surface reaction CH2CHC(O)CHCCHC(ads) + O(ads) → CHCHC(O)CHCCHC(ads) + OH(ads) on Ru(0001) by rev-vdW-DF2 → C–H distance in the transition state, breaking bond 1.52 Å, r(H···O) of the newly forming bond in the transition structure 1.30 Å, magnitude of the imaginary vibrational wavenumber at the saddle point, slab kept rigid 1597 cm^-1, Bader charge on the adsorbate in the transition state (net) -2.26 e, ZPVE correction to the forward barrier height -0.16 eV
reaction Rh(EtCp)(cod)* + O* → Rh(cyclo[CH2CH2CHCHCH2CHCHCH])(EtCp)* + OH* on Rh(211), cod: 1,5-cyclooctadiene by rev-vdW-DF2 → C–H distance in the transition state, breaking bond 1.43 Å, r(H···O) of the newly forming bond in the transition structure 1.18 Å, magnitude of the imaginary vibrational wavenumber at the saddle point, slab kept rigid 1424 cm^-1, Bader charge on the adsorbate in the transition state (net) -0.40 e, ZPVE correction to the forward barrier height -0.05 eV
surface reaction CH2CHCH(ads) + O(ads) → CHCHCH(ads) + OH(ads) on Mo(110) by rev-vdW-DF2 → C–H distance in the transition state, breaking bond 1.51 Å, r(H···O) of the newly forming bond in the transition structure 1.21 Å, magnitude of the imaginary vibrational wavenumber at the saddle point, slab kept rigid 1342 cm^-1, Bader charge on the adsorbate in the transition state (net) -1.92 e, ZPVE correction to the forward barrier height -0.10 eV
decomposition of surface-bound CH2C(O)O to surface-bound CHC(O)O and hydrogen adatom on Ir(111) by rev-vdW-DF2 → C–H distance in the transition state, breaking bond 1.48 Å, magnitude of the imaginary vibrational wavenumber at the saddle point, slab kept rigid 681 cm^-1, Bader charge on the adsorbate in the transition state (net) -0.59 e, ZPVE correction to the forward barrier height -0.14 eV